Simulation summary

Al3CuNi2 (#65) by MS1 → formation energy -0.58 eV/atom
ZnMg2S2Se (#36) by PET-OMAD-S+D3(BJ) (machine-learned potential) → formation energy -1.18 eV/atom